First-principles data

When MgLi2SiSe2S2 (C2) is calculated with DFT-r2SCAN, the bulk modulus B is 42 GPa. We ran PET-OMat-S (machine-learned potential) on RhPtCu4 (P4/mmm) and found that its bulk modulus B is 172 GPa. When NbC (P-6m2, #187) is calculated with DFT-PBEsol, the bulk modulus B is 287 GPa. Measurements on NbC (Fm-3m) find a bulk modulus of 300 GPa (ultrasonic). When CdSn3Se4 (R-3m, #166) is calculated with PET-OMAD-S (machine-learned potential), the bulk modulus B is 56 GPa. We ran DFT-PBEsol on YNiP2 (I-4m2, #119) and found that its bulk modulus B is 134 GPa. We ran MEAM (force field) on Co3Al4 (R3m, #160) (remark: doubtful: it relaxed to a cell whose proportions differ from the given one's by over 8%) and found that its bulk modulus B is 129 GPa. We ran DFT-r2SCAN on Be2CuGaS4 (I-42m, #121) and found that its bulk modulus B is 93 GPa. We ran DFT-r2SCAN on RbNa2As (Pmmn, #59) and found that its bulk modulus B is 16 GPa.